Mg on Si's site in Ni2Si (space group Pnma) was studied in RPBE on r²SCAN geometries (remark: not checked against measurements), where its solution energy of Mg relative to bulk Mg and bulk Si equals 1.00 eV.